According to DFT-r2SCAN, the bcc Mo(110) / 7.1 C atoms per nm² / bcc Mo(110) junction (listed from the bottom up, close-packed rows parallel) (remark: an idealized interface) has a net Bader charge per area of the C of -10.7 e/nm².